{"compound": "TiWAl4", "space_group": "Amm2", "method": "PBEsol", "formation enthalpy [eV per atom]": -0.2}
{"compound": "Fe7Ni", "space_group": "P-6m2", "method": "r2SCAN+rVV10", "remark": "doubtful: it includes the strain energy of another functional's geometry", "formation enthalpy [eV per atom]": 0.4}
{"compound": "lithium niobate-type ZnGeO3", "method": "PBE", "formation enthalpy [eV per atom]": -1.5}
{"compound": "NaScF4", "space_group": "R-3m", "method": "SevenNet-0 (machine-learned potential)", "formation enthalpy [eV per atom]": -3.5}
{"compound": "Hf4TiCN4", "space_group": "R3m", "method": "r2SCAN", "remark": "doubtful: it includes the strain energy of another functional's geometry", "formation enthalpy [eV per atom]": -1.8}
{"compound": "CuSnP2", "space_group": "I-42d", "method": "MACE-MPA-0 (machine-learned potential)", "formation enthalpy [eV per atom]": 0.0}
{"compound": "moschelite (HgI)", "expt.": "formation enthalpy -121.3 kJ/mol for Hg2I2 (298 K)", "method": "LDA", "remark": "doubtful: it includes the strain energy of another functional's geometry", "formation enthalpy [eV per atom]": -0.5}
{"compound": "MgCd2ZnS4", "space_group": "P3m1", "method": "PBEsol", "formation enthalpy [eV per atom]": -0.8}
{"compound": "Ag2CoSn", "space_group": "Fm-3m", "method": "AM05", "formation enthalpy [eV per atom]": 0.3}
{"compound": "LaNbInC", "space_group": "P6_3mc", "method": "r2SCAN", "formation enthalpy [eV per atom]": -0.4}
{"compound": "Ge7C", "space_group": "C2/m", "method": "optB88-vdW", "remark": "doubtful: it includes the strain energy of another functional's geometry", "formation enthalpy [eV per atom]": 0.3}
{"compound": "SrSnTi2Se6", "space_group": "P4/mmm", "method": "MACE-MPA-0 (machine-learned potential)", "formation enthalpy [eV per atom]": -0.9}
{"compound": "PbSrZr2O6", "space_group": "P4/mmm", "method": "PBEsol", "formation enthalpy [eV per atom]": -2.9}
{"compound": "Ge3Si3N8", "space_group": "Cc", "method": "r2SCAN", "formation enthalpy [eV per atom]": -0.7}
{"compound": "In5Sn7", "space_group": "I4mm", "method": "vdW-DF", "formation enthalpy [eV per atom]": 0.1}
{"compound": "GeSiO4", "space_group": "I4_1md", "method": "MACE-MPA-0+D3(BJ) (machine-learned potential)", "formation enthalpy [eV per atom]": -2.4}